MAX-phase Nb2GaC, S substituting for C, 1 in 8 by r2SCAN meta-GGA (remark: doubtful) => substitution energy 1.42 eV
monoclinic Ag2CdSnSSe3 in Cm, I substituting for Se (site 2 of 2), 1 in 12 by r2SCAN meta-GGA => substitution energy 0.61 eV
orthorhombic MgCN2 in Pnma, S substituting for N (site 2 of 2), 1 in 16 by r²SCAN+rVV10 => substitution energy 3.29 eV
fergusonite LuTaO4 in C2/c, In substituting for Lu, 1 in 4 by BEEF-vdW => substitution energy 5.90 eV
Ga6PAs5 in Pm, Bi substituting for As (site 3 of 5), 1 in 10 by HSE06 hybrid DFT (remark: doubtful: it includes the strain energy of another functional's geometry) => substitution energy 1.44 eV
tetragonal Ti5In11 in P4mm, Sn substituting for In (site 1 of 7), 1 in 22 by r2SCAN meta-GGA => substitution energy 0.27 eV
D019 WIr3 in P63/mmc, Pt substituting for Ir, 1 in 18 by BEEF-vdW (remark: doubtful: it includes the strain energy of another functional's geometry) => substitution energy 0.45 eV
cubic CaAgRhH6 in F-43m, Na substituting for Ca, 1 in 8 by GGA-PBEsol => substitution energy 3.55 eV
trigonal Cd5ZnS4Te2 in P3m1, Br substituting for Te (site 2 of 2), 1 in 8 by AM05 (remark: doubtful: it includes the strain energy of another functional's geometry) => substitution energy -0.12 eV
trigonal Sc3In2AlN6 in P-3m1, C substituting for N (site 3 of 3), 1 in 18 by MACE-MPA-0+D3(BJ) (machine-learned potential) => substitution energy 3.03 eV
β1-Ni3Si, Cd substituting for Ni, 1 in 24 by r²SCAN+rVV10 => substitution energy 2.17 eV
rhombohedral MgHg2ZnS4 in R3m, In substituting for Zn, 1 in 4 by r2SCAN meta-GGA (remark: doubtful) => substitution energy 1.01 eV